DFT results

## Al solute at the fcc Ir Σ5 (001) twist boundary, taking the place of iridium atoms, 1.35 solute atoms per square nanometre
r2SCAN results
min. Al-Ir interatomic distance, d_min: 2.47 Å
Q_Bader of solute Al: 2.25 e
solute-induced expansion normal to the boundary (relative to the clean boundary): -0.02 Å